DFT results

Crystal  Symmetry  System  Theory  Remark  Result  experiment
hexagonal delafossite CuYO2  -  +1.6% [0001] uniaxial strain, lateral dimensions fixed  MS-B86bl  -  strain-induced change in total energy 2.889 meV atom⁻¹; σ (uniaxial, tension positive) 4.302 GPa  -
alpha-Sn  No. 227  -1% (110) biaxial strain  r2SCAN meta-GGA  -  computed energy gap 0.00 eV  unstrained Sn (α, Fd-3m): band gap = 0.0 eV (300 K)
Ruddlesden-Popper ZrBa2O4  No. 139  external pressure of 6 GPa  r2SCAN meta-GGA  -  dilatation ΔV/V -4.478 %  -
NaK2P  No. 216  -  PET-OMat-S (machine-learned potential)  -  bulk modulus B0 18 GPa  -
Pt2Rh3Ca2B4  No. 69  at the lattice parameters of Ca2Rh3Co2B4  DFT (PBEsol)  -  electronic density of states near the Fermi level (within about 0.4 eV) 0.252 states/eV per atom  -
GaAu3Ba  No. 107  -  r2SCAN meta-GGA  -  V/N 23.6 A^3/atom  -
As2ZrO5  No. 36  -  r2SCAN+D3(BJ)  -  mean electronic dielectric constant ε∞ 3.955; zero-frequency electronic refractive index (directional average) 1.989  -
ZnCd3Te4  No. 38  ε_[100] = -3%, uniaxial  PBE0-1/3  without LO-TO splitting  highest optical phonon frequency at Γ 165 cm-1  -
InBiSe3  No. 160  -  r2SCAN+D3(BJ)  -  formation energy per atom -0.56 eV/atom  -
AuLi2Ge  No. 216  -  r2SCAN+SOC  -  electronic density of states near the Fermi level (within about 0.2 eV) 0.249 states/eV per atom; mean carrier speed at the Fermi energy 9.636 10⁵ m/s  -
rock-salt CdS  -  ε_[001] = +3%, uniaxial  DD-RSH-CAM  -  computed direct band gap 2.651 eV  unstrained CdS (P63mc): band gap = 2.42 eV (bulk)
Cd2Zn3SSe4  R3m  -  DFT (PBEsol)  -  orientationally averaged effective hole mass (harmonic average) 0.268 m_0; modulus of rigidity (Hill average) 22.50 GPa; VRH-averaged elastic modulus E 60.06 GPa; elastic stiffness c11 94.68 GPa; elastic stiffness c12 43.89 GPa  -